First-principles data

crystal; space group; method; remark; excess enthalpy over a mechanical mixture of C2/m CaOCl and C2/m CaSCl [meV/atom]
Ca4S3OCl4; C2; r²SCAN+D3(BJ); doubtful: the cell and its end members may not have kept one structure; -1.196